{"compound": "reaction MoH2Cp2(g) + 4 H2(g) → Mo(s) + 5 C2H4(g)", "method": "ωB97M-V with measured sublimation enthalpies", "remark": "this method missed its lab check", "change in enthalpy on reaction, ΔH, at 298 K [eV]": -0.51}